{"compound": "tetragonal Ba2AcZr3AsO8", "space_group": "P4/nmm", "system": "hydrogen in an interstitial position", "method": "the study of a defect in HSE06 (with r2SCAN's lattice and size correction)", "donor level below the CBM (HSE06) [eV]": 0.71, "acceptor transition level of the defect above the valence band maximum (HSE06) [eV]": 1.12, "min(E_T − E_V, E_C − E_T) for the deepest defect level in HSE06 [eV]": 0.71, "HSE06 ΔE_form(H_i, q = +1) at the top of the valence band with the chemical potential taken from H2 gas [eV]": 0.45}
{"compound": "alpha-tin selenide", "system": "hydrogen in an interstitial position", "method": "the study of a defect in HSE06 (with r2SCAN+rVV10's lattice and size correction)", "donor level below the CBM (HSE06) [eV]": 0.04, "acceptor transition level of the defect above the valence band maximum (HSE06) [eV]": 1.00, "min(E_T − E_V, E_C − E_T) for the deepest defect level in HSE06 [eV]": 0.04, "HSE06 ΔE_form(H_i, q = +1) at the top of the valence band with the chemical potential taken from H2 gas [eV]": 1.00}
{"compound": "trigonal BaNbSbO6", "space_group": "P312", "system": "oxygen vacancy", "method": "the study of a defect in HSE06 (with r2SCAN's lattice and size correction)", "donor level below the CBM (HSE06) [eV]": 1.58, "depth of the deepest anion vacancy level from the nearest band edge (HSE06) [eV]": 1.58}
{"compound": "β-Mg3As2", "space_group": "P-3m1", "system": "interstitial H", "method": "the study of a defect in HSE06 (with r2SCAN+rVV10's lattice and size correction)", "donor level below the CBM (HSE06) [eV]": 0.89, "acceptor transition level of the defect above the valence band maximum (HSE06) [eV]": 0.63, "min(E_T − E_V, E_C − E_T) for the deepest defect level in HSE06 [eV]": 0.63, "HSE06 ΔE_form(H_i, q = +1) at the top of the valence band with the chemical potential taken from H2 gas [eV]": 1.29}
{"compound": "orthorhombic KCu2BS3", "space_group": "Pnma", "system": "substitutional phosphorus impurity at the sulfur site", "method": "the study of a defect in HSE06 (with r2SCAN's lattice and size correction)", "donor level below the CBM (HSE06) [eV]": 2.56, "acceptor transition level of the defect above the valence band maximum (HSE06) [eV]": 0.95, "min(E_T − E_V, E_C − E_T) for the deepest defect level in HSE06 [eV]": 0.95}
{"compound": "orthorhombic HgSnSCl2", "space_group": "Cmcm", "system": "chlorine vacancy", "method": "the study of a defect in HSE06 (with r2SCAN+rVV10's lattice and size correction)", "donor level below the CBM (HSE06) [eV]": 0.92, "acceptor transition level of the defect above the valence band maximum (HSE06) [eV]": 1.57, "depth of the deepest anion vacancy level from the nearest band edge (HSE06) [eV]": 0.92}
{"compound": "monoclinic Li4MgGa2SnO8", "space_group": "C2/m", "system": "hydrogen in an interstitial position", "method": "the study of a defect in HSE06 (with r2SCAN's lattice and size correction)", "donor level below the CBM (HSE06) [eV]": 0.30, "acceptor transition level of the defect above the valence band maximum (HSE06) [eV]": 5.00, "min(E_T − E_V, E_C − E_T) for the deepest defect level in HSE06 [eV]": 0.30, "HSE06 ΔE_form(H_i, q = +1) at the top of the valence band with the chemical potential taken from H2 gas [eV]": -2.50}